compound & symmetry & case & functional & result \\
\hline
ordered Ba₀.₅Sr₀.₅Al₄ & C2/m & - & MACE-MPA-0 (machine-learned potential) & elastic Debye temperature 346.8 K \\
GeSb₂Se₄ & R3̄m & (112̄0) surface, 9.7 Å slab & DFT (PBEsol) & mean distance to the nearest neighbour 2.543 Å; distance between the film's outermost nuclei 8.351 Å; shortest distance between two atoms 2.339 Å \\